Relaxed structures from a DFT study of these cases:
- the reaction Zr(NMe2)2* + F* + HNMe2(g) → Zr(NMe2)3* + HF(g) at a top Zr atom (originally bonded to 6 F; already out on the surface, 6.4 Å from its lattice site) on fluorinated monoclinic ZrO2(-111), with 18.0 F per nm²
- the reaction Zr(NMe2)3* + F* → Zr vacancy + ZrF(NMe2)3(g) at a top Zr atom (originally bonded to 6 F; already out on the surface, 6.4 Å from its lattice site) on fluorinated monoclinic ZrO2(-111), with 18.0 F per nm²
- the reaction Zr* + 4 F* → Zr vacancy + ZrF4(g) at a top Zr atom (originally bonded to 6 F; already out on the surface, 6.4 Å from its lattice site) on fluorinated monoclinic ZrO2(-111), with 18.0 F per nm²
- the reaction Zr* + 4 F* + 3 HNMe2(g) → Zr vacancy + ZrF(NMe2)3(g) + 3 HF(g) at a top Zr atom (originally bonded to 6 F; already out on the surface, 6.4 Å from its lattice site) on fluorinated monoclinic ZrO2(-111), with 18.0 F per nm²
- the reaction Zr(NMe2)2* + F* + Ga(NMe2)3(g) → Zr(NMe2)3* + GaF(NMe2)2(g) at a top Zr atom (originally bonded to 6 F; already out on the surface, 6.4 Å from its lattice site) on fluorinated monoclinic ZrO2(-111), with 18.0 F per nm²
- the reaction Zr* + 4 F* + 3 Ga(NMe2)3(g) → Zr vacancy + ZrF(NMe2)3(g) + 3 GaF(NMe2)2(g) at a top Zr atom (originally bonded to 6 F; already out on the surface, 6.4 Å from its lattice site) on fluorinated monoclinic ZrO2(-111), with 18.0 F per nm²
- a top Zr atom (originally bonded to 6 F; already out on the surface, 6.4 Å from its lattice site) carrying 2 NMe2 (the surface has 2 F fewer) on fluorinated monoclinic ZrO2(-111), with 18.0 F per nm²
- a top Zr atom (originally bonded to 6 F; already out on the surface, 6.4 Å from its lattice site) carrying 3 NMe2 (the surface has 3 F fewer) on fluorinated monoclinic ZrO2(-111), with 18.0 F per nm²

They can include metastable forms and reference structures, such as a clean host or a free molecule. Learned potentials proposed many of the starting structures, and made any amorphous part.

A slab (C6F45H18N3O48Zr36), relaxed in r2SCAN+rVV10 with the first 48 atoms held:
156
Lattice="11.9703 0 0 -4.9808 11.1149 0 0 0 30" pbc="T T F"
F 9.416 1.998 6.005
F 3.769 5.708 6.004
F -1.879 9.416 6
F 6.556 1.361 6.582
F 0.907 5.067 6.582
F 7.224 8.771 6.582
F 2.499 2.951 6.812
F 8.819 6.657 6.812
F 3.168 10.36 6.813
F -0.054 2.424 6.918
F 6.268 6.127 6.92
F 0.618 9.832 6.919
F 1.662 0.015 7.116
F 7.983 3.722 7.116
F 2.332 7.427 7.116
F 10.669 0.321 7.457
F 5.018 4.027 7.457
F -0.633 7.733 7.457
Zr 9.733 2.516 7.792
Zr 4.082 6.221 7.793
Zr -1.568 9.925 7.79
O 4.276 0.652 7.855
O -1.375 4.358 7.854
O 4.945 8.062 7.856
Zr 6.382 0.217 8.083
Zr 0.73 3.923 8.081
Zr 7.05 7.628 8.082
Zr 3.832 2.529 8.253
Zr -1.818 6.235 8.253
Zr 4.502 9.94 8.254
F 8.421 0.907 8.529
F 2.77 4.612 8.528
F -2.88 8.319 8.529
Zr 0.496 0.382 8.725
Zr 6.815 4.087 8.724
Zr 1.165 7.793 8.724
F 1.828 2.098 8.913
F 8.149 5.802 8.914
F 2.499 9.507 8.915
O 5.924 2.207 8.965
O 0.273 5.912 8.964
O 6.593 9.617 8.966
O -0.662 2.122 9.224
O 5.658 5.827 9.225
O 0.008 9.533 9.225
O 8.57 3.279 9.473
O 2.92 6.984 9.473
O -2.73 10.69 9.473
O 3.828 2.944 10.207
O -1.817 6.655 10.201
O 4.527 10.384 10.203
O 6.654 0.234 10.503
O 0.976 3.878 10.504
O 7.349 7.652 10.539
O 0.239 0.302 10.834
O 6.553 3.997 10.83
O 0.877 7.729 10.831
Zr 5.555 2.013 11.086
Zr -0.088 5.716 11.121
Zr 6.221 9.422 11.137
O 4.242 0.472 11.322
Zr -0.291 2.343 11.289
Zr 6.026 6.061 11.334
O 4.942 7.86 11.28
O -1.394 4.137 11.375
Zr 0.385 9.774 11.357
O 4.08 5.427 11.537
Zr 2.944 7.23 11.54
Zr -2.681 10.961 11.544
O 9.719 1.739 11.605
Zr 8.607 3.561 11.558
O -1.582 9.148 11.598
Zr 8.435 0.146 11.763
Zr 2.755 3.907 11.795
Zr -2.874 7.562 11.781
O 2.441 9.332 12.036
O 8.066 5.62 12.086
O 1.759 1.892 12.154
O 1.684 5.673 12.153
O 7.286 1.945 12.338
O -3.983 9.397 12.396
O 4.573 2.993 12.667
O -1.184 6.594 12.674
O 5.191 10.34 12.687
F -0.269 2.511 13.41
O 5.927 6.176 13.449
O 0.466 10.142 13.43
O 3.465 7.578 13.58
O 8.742 3.698 13.685
O -2.285 11.101 13.698
O 2.461 3.733 13.935
O -3.248 7.401 13.928
O 8.13 0.032 13.955
F 0.807 7.591 14.032
Zr 2.188 9.163 14.142
Zr 7.737 5.45 14.209
Zr 1.479 1.711 14.256
F 0.108 5.065 14.313
O 0.22 0.103 14.476
Zr 7.779 2.099 14.537
F 6.201 8.742 14.496
F 5.658 1.374 14.63
Zr 4.578 3.344 14.577
Zr -1.124 6.874 14.641
Zr -3.538 9.426 14.621
Zr 5.23 10.741 14.686
O 6.514 3.774 14.787
F 9.832 1.605 14.999
Zr 4.774 6.997 15.067
O -1.486 8.832 15.057
Zr -0.662 10.724 15.183
F 3.375 1.84 15.39
O 4.009 5.119 15.364
F 3.883 9.243 15.414
Zr 1.798 5.122 15.543
F -2.481 5.564 15.488
F 0.963 2.972 15.775
F 6.717 6.236 15.804
F 1.122 9.652 15.815
F 2.601 7.043 15.853
F -2.674 10.79 16.049
F 0.143 6.395 16.253
F 7.652 1.8 16.421
F 7.84 8.704 16.374
F 5.744 10.443 16.612
F 4.711 0.268 16.932
F 5.116 7.724 16.899
F 2.057 4.64 17.338
H 1.266 1.238 17.935
H -2.815 7.51 17.985
H 8.519 5.855 18.053
H 11.494 0.992 18.168
Zr 6.477 9.022 18.277
C 0.506 0.82 18.612
C 8.62 6.795 18.615
H 3.799 7.547 18.824
H -2.134 10.688 18.755
H 2.751 8.97 18.914
N -4.242 10.526 18.863
N 7.329 7.315 19.017
H 6.456 5.409 19.306
C 3.615 8.469 19.375
N 4.785 9.329 19.383
C -2.921 10.326 19.432
H 0.557 1.401 19.545
H -2.717 6.585 19.489
H -2.745 9.271 19.643
H 3.68 11.104 19.721
C 6.627 6.354 19.845
C 4.518 10.534 20.149
H 10.377 0.063 20.178
H 5.662 6.748 20.164
H 3.325 8.196 20.4
H -2.816 10.876 20.378
H 7.204 6.111 20.748
H 4.248 10.287 21.185
